Computed values

Formula  Symmetry  Theory  Electron effective mass for density of states calculations [m_0]  Effective conduction band density of states (300 K) [cm⁻³]  gap to the next-higher conduction band [eV]  Effective mass (holes) [m_0]  Hole DOS mass m_dh [m_0]  Hole effective density of states (Nv) at room temperature [cm⁻³]
AgCuCdSiTe4  No. 82  r2SCAN+rVV10  0.10  8e+17  0.89  0.50  1.1  3e+19